Calculated properties

crystal, space group, theory, conduction-band effective mass [m_e]
magnesium nickel iron oxide (Mg30NiFeO32), "P4/mmm, #123", r2SCAN+U, 32.00
K2Pu(BO3)2, "R-3m, #166", r2SCAN, 4.90
Ni2CoSbO6, P1, r2SCAN+U, 14.00
ScSBr, "Pmmn, #59", r2SCAN+rVV10, 1.80
cesium potassium indium bromide (Cs3KIn2Br6), "C2/m, #12", r2SCAN+rVV10, 0.85
C8H8Cu2N8, "P2_1/c, #14", r2SCAN+rVV10, 2.00
Na4MoO2N2, "P-1, #2", r2SCAN, 0.91
Hf-Ru-Zn compound HfRuZn4, "F-43m, #216", r2SCAN, 1.10
LiNi2AtO6, R3, r2SCAN+U, 0.61
Gd2W2O9, Pbcn, r2SCAN, 3.00
magnesium zirconium oxide (Mg2Zr5O12), "P-1, #2", r2SCAN, 5.00
barium cobalt tantalum oxide (BaCoTaO5), "C2/c, #15", r2SCAN+U, 20.00
sodium zinc molybdenum fluoride (NaZnMoF6), "P-31c, #163", r2SCAN+U, 0.64
Tutton salt K2Mg(SO4)2·6H2O, -, r2SCAN, 0.54
GeSb2Se4, "R3m, #160", HSE06 with spin–orbit coupling, 0.16
C6H20N3O8P, "P2_1, #4", r2SCAN+rVV10, 27.00
cesium nickel vanadium bromide (CsNiVBr6), "C2, #5", r2SCAN+U+rVV10, 8.00
CoMn5(PO4)6, P1, r2SCAN+U, 2.80
sodium cerium neptunium selenide (Na3Ce2NpSe6), "C2/m, #12", r2SCAN+rVV10, 1.00
rubidium palladium selenide (RbPd2Se3), "R-3m, #166", r2SCAN+rVV10, 0.35
potassium metaarsenate (KAsO3), "Pbcn, #60", r2SCAN, 0.60
Cs2SrPa2S7, I4/mmm, r2SCAN+rVV10, 4.50
AgFeGe2O6, "C2/c, #15", r2SCAN+U, 28.00
indium aluminum sulfide (In3Al13S21), "Cm, #8", r2SCAN, 2.50